First-principles data

- sodium manganese tin sulfide (Na2MnSnS4) (space group I-4), under biaxial strain of +3% in the (001) plane, other dimensions fixed: hybrid DFT (HSE06) avg. NN distance r_NN 2.541 angstrom, shortest center-to-vertex distance in the Sn coordination polyhedron 2.415 angstrom, distance from tin to the furthest atom in its first coordination sphere 2.415 angstrom
- yttrium aluminum fluoride (YAlF6) (space group Fm-3m), with the lattice vectors of YGaF6: DFT (r2SCAN) avg. NN distance r_NN 1.885 angstrom, average nearest-neighbor distance at the 6-coordinate Al site 1.837 angstrom
- Mg3Hf2TiIr3Al3 (space group Imm2), under biaxial strain of +1.5% in the (001) plane, other dimensions fixed: DFT (r2SCAN) avg. NN distance r_NN 2.723 angstrom, shortest center-to-vertex distance in the Al coordination polyhedron 2.737 angstrom, distance from aluminum to the furthest atom in its first coordination sphere 3.246 angstrom
- intermetallic Ca2Ni3 (space group P-3m1), with the lattice vectors of Sr2Ni3: DFT (r2SCAN) avg. NN distance r_NN 2.480 angstrom, mean radius of the first coordination shell around the calcium site 2.634 angstrom